formula  space group  system  theory  remark  specific surface energy [J/m2]
FeNi4Al  C2/m  (100) surface, 11.4 Å film  HSE06  doubtful: it includes the strain energy of another functional's geometry  1.89
Ir$_{2}$PdNi  R$\bar{3}$m  (11$\bar{2}$0)-oriented surface, 4.0 Å film  r²SCAN  -  2.58
CaIrB  C2/m  (100)-oriented surface, 3.5 Å film  r²SCAN  -  1.73
Ti$_{4}$WGe$_{3}$  I4/mcm  (101)-oriented surface, 11.3 Å film  HSE12s  doubtful: it includes the strain energy of another functional's geometry  2.11
CaYAgS$_{3}$  P2$_{1}$/m  (010)-oriented surface, 7.8 Å film  r²SCAN  -  0.76
Ag$_{3}$BrI$_{2}$  Imm2  (010)-oriented surface, 13.5 Å film  HSE06  doubtful: it includes the strain energy of another functional's geometry  0.14
MgBi2O6  P42/mnm  (001) surface, 4.9 Å film  LDA  doubtful: it includes the strain energy of another functional's geometry  2.09
AlSb  Cm  (010) surface, 9.6 Å film  HSE06  doubtful: it includes the strain energy of another functional's geometry  0.18
Mg$_{2}$PdAu$_{8}$  C2/m  (110)-oriented surface, 3.9 Å film  SevenNet-l3i5 (machine-learned potential)  doubtful: the cells may differ in a second way, such as a distortion that only some of them made, so their differences needn't come from the stated change  0.95
La$_{3}$Au$_{2}$Ag$_{3}$  P$\bar{6}$2m  (10$\bar{1}$0)-oriented surface, 19.3 Å film  optPBE-vdW  doubtful: it includes the strain energy of another functional's geometry  1.11
AgCdGaTe$_{3}$  Cm  (010)-oriented surface, 4.4 Å film  r2SCAN+D3(BJ)  -  0.32
Cd3Zn2Te5  I-4m2  (100) surface, 6.7 Å film  PET-MAD-S 1.6 (machine-learned potential)  -  0.34